DFT results

Calculations on ordered W0.25Mo0.75SSe (space group P3m1) (-1% (0001) biaxial strain) with GFN1-xTB (tight binding) (remark: doubtful: it relaxed to a cell whose proportions differ from the given one's by over 8%) yield a m_e* of 0.90 m₀. With PBE+D3(BJ), we obtain for Mo4S5Se3 (space group Pm) (-1.6% biaxial strain in the (001) plane) (remark: doubtful) a m_e* of 0.64 m₀. With PBEsol, we obtain for ordered Cd0.75Zn0.25Te0.5Se0.5 (space group Cmm2) (+1% equibiaxial strain in (010), other strain components zero) a m_e* of 0.04 m₀. With PBEsol, we obtain for orthorhombic CrO4V (space group Cmcm) (remark: not the ground state) a m_e* of 0.96 m₀. With r2SCAN, we obtain for a sheet of Zr2S3Se (remark: doubtful) a m_e* of 5.66 m₀. With PBE, we obtain for O6Si2Zr (space group C222) a m_e* of 0.64 m₀. Calculations on Mg3NiO4 (space group Pm-3m) with PBEsol yield a m_e* of 1.28 m₀. Calculations on AlGaInO6Y (space group R3) (+1% equibiaxial strain in (0001), other strain components zero) with r2SCAN+D3(BJ)-ATM yield a m_e* of 0.35 m₀. Calculations on SeBr (space group Aea2) (at 8 GPa) with LDA (remark: doubtful: the gap is so narrow that the bands may be inverted) yield a m_e* of 0.36 m₀. Calculations on Ge3SiO8 (space group C2) (+2% biaxial strain in the (001) plane, other dimensions held) with PBEsol yield a m_e* of 0.52 m₀. With r2SCAN, we obtain for CoSiV (space group F-43m) a m_e* of 0.38 m₀. With non-SCC DFTB+LJ (tight binding), we obtain for h-BN (space group P6_3/mmc) (+2% equibiaxial strain in (0001), other strain components zero) a m_e* of 0.61 m₀. With GFN1-xTB (tight binding), we obtain for ordered W0.75Mo0.25Se1.75Te0.25 (space group Cm) (shear strain of +2.25% between the [001] and [010] directions) (remark: doubtful) a m_e* of 0.67 m₀. With TPSS, we obtain for Ga2AlSbAs2 (space group I-4m2) a m_e* of 0.04 m₀. Calculations on GeO4Zr (space group Cmmm) with PBEsol yield a m_e* of 0.33 m₀. Calculations on AlAuO6Ti2 (space group Pmm2) (under 5 GPa) with PBEsol (remark: doubtful) yield a m_e* of 1.40 m₀.